Crystal & Space group & System & Theory & Remark & Result \\
\hline
cubic BN & - & V_B, charge -2, spin 1/2, about C3v symmetry, nucleus: B with 4 N at 1.56 Å, 3.83 Å from the atom with the most spin, mean of 3 alike & HSE06 hybrid DFT & in a test radical the isotropic part was over 25% off the all-electron value & smallest-magnitude principal value of the ¹¹B hyperfine tensor 0.94 MHz; intermediate-magnitude principal value of A(¹¹B) 0.95 MHz; principal ¹¹B hyperfine coupling constant with the largest absolute value 3.47 MHz; core-polarization contribution to the ¹¹B isotropic hyperfine coupling constant -0.37 MHz \\
Ir & Fm-3m & I_i migration, the diffusing iodine pushes a host iridium atom off its site and takes its place along the way & r²SCAN + harmonic transition-state theory & not checked against measurements; the small cell strains the interstitial, raising its energy; the small cell strains the saddle, raising its energy; most of the impurity would be trapped at vacancies, so a measured diffusivity would be lower & log10 diffusivity (m²/s, T = 100 °C) -28.9; log10 diffusivity (m²/s, T = 400 °C) -18.6; log10 diffusivity (m²/s, T = 800 °C) -13.8; apparent activation energy of the diffusion coefficient at 400 °C 1.71 eV; base-10 logarithm of the Arrhenius prefactor for diffusion in m²/s at 400 °C -5.8 \\
graphite cut parallel to the (0001) plane & - & one impact of a neutral 5 eV Ar atom, target at 0 K, bombarded at 45° to the normal, line of incidence 2.00 and 1.01 Å from two C atoms in the top surface plane, depth zero at the highest host atom, negative on the vacuum side & r²SCAN molecular dynamics & the total energy wasn't well conserved; one trajectory, not a mean & kinetic energy of the impinging particle at a simulation time of 1.3 fs 5.03 eV; kinetic energy of the impinging particle at a simulation time of 15.6 fs 4.96 eV; kinetic energy of the impinging particle at a simulation time of 28.6 fs 4.56 eV; kinetic energy of the impinging particle at a simulation time of 44.2 fs 3.31 eV; kinetic energy of the impinging particle at a simulation time of 52 fs 2.61 eV; kinetic energy of the impinging particle at a simulation time of 62.4 fs 2.26 eV \\
amorphous SiO2 with 4.1×10¹⁴ OH/cm² & - & HfCl4 adsorbed on a full inhibitor layer of pivalic acid (bound by tBuCOOH + OH* → C5H9O2* + H2O; 2.8 per nm²), simulation cell cross-section 1.45 nm² & ωB97M-V//r²SCAN+rVV10 & not checked against measurements; one patch of a glass that a learned potential made; the slab has a lower form & energy of molecular adsorption, with negative values meaning bound -1.34 eV \\
amorphous In-Zn mixed oxide with a molar In-to-Zn ratio of 1:5 & - & Zn atom (neighbours O at 1.95, 1.98, 1.99 and 2.00 Å; nearest metal Zn at 2.77 Å; 3.06 Å from the defect) at interstitial H (charge 0; as H on metal; nearest metals Zn at 1.7 Å, Zn at 1.7 Å, Zn at 2.5 Å, Zn at 2.9 Å and Zn at 3.0 Å) & LAK on r²SCAN geometries & a learned potential made the glass; the structure isn't a minimum in HSE06; this form is never the stable one in HSE06 & spin-up minus spin-down s-electron count in the atomic PAW sphere -0.002 electrons; p contribution to the atom's net spin in its projector augmented-wave (PAW) sphere -0.002 electrons; net spin of d character in the atom's projector augmented-wave sphere 0.005 electrons \\
the gas-phase dissociation BBr3(NCMe) → BBr3 + MeCN & - & NCMe: acetonitrile & CCSD(T)//ωB97X-D3(BJ) & not checked against measurements & bond cleavage energy at 0 K 0.45 eV \\
diamond cubic Si & Fd-3m & Se on Si's site next to a vacancy of Si, net spin 2 μB at charge 0 and 1 μB at charge -1 & DD-r²SCAN & the spin is unsure; from an extrapolated curve; such barriers missed their lab check, and real ones can be far lower & classical hole trapping barrier from configuration-coordinate potential energy curves, defect charge -1 before capture 1.68 eV \\
PF2 adsorbed on the Al/Co-terminated CoAl(110) surface & - & - & optB88-vdW//rev-vdW-DF2 & the same calculation in rev-vdW-DF2 missed its lab check & formation energy (gas-phase references: HF, PH3, H2) -2.90 eV \\
gaseous Ti(CH2SiMe3)Cl3 & - & name: trichloro(trimethylsilylmethyl)titanium & binary-encounter-Bethe (BEB) theory on Hartree-Fock orbitals with an ωB97M-V threshold & not checked against measurements; Hartree-Fock's electronic state may differ from DFT's & Maxwellian EII rate coefficient at kT_e = 2 eV 3.5e-16 m³/s; Maxwellian EII rate coefficient at kT_e = 3 eV 3.6e-15 m³/s; Maxwellian EII rate coefficient at kT_e = 5 eV 2.9e-14 m³/s; Maxwellian EII rate coefficient at kT_e = 10 eV 1.7e-13 m³/s \\
amorphous SiO2 layer contacted on both sides by Pt(111) & - & O atom (bonded to 1 Si at 1.59 Å and 1 Pt at 2.00 Å with an angle of 132°; 1.8 Å into the amorphous SiO2 from the electrode's outer plane) in a stack & LAK ΔSCF on r²SCAN geometries & atoms' shifts narrowly missed their lab check; one small model of the interface; the stack has a lower, rebuilt form; the shift's zero is unsure by a few tenths of an eV & O 1s core-level shift with respect to the mean binding energy in a-SiO2 3–5.5 Å from the metal -2.77 eV \\
HI* on Al-terminated Al3Ti(110) & - & - & rev-vdW-DF2 & this method missed its lab check; some starts fell apart, so it may be short-lived & ΔE_ads (negative for stable adsorption) -0.30 eV \\
gaseous 4-FC6H4NH2 & - & name: 4-fluoroaniline & binary-encounter-Bethe (BEB) theory on Hartree-Fock orbitals with an ωB97M-V threshold & not checked against measurements & Maxwellian EII rate coefficient at kT_e = 2 eV 6.2e-16 m³/s; Maxwellian EII rate coefficient at kT_e = 3 eV 3.8e-15 m³/s; Maxwellian EII rate coefficient at kT_e = 5 eV 2e-14 m³/s; Maxwellian EII rate coefficient at kT_e = 10 eV 9.9e-14 m³/s \\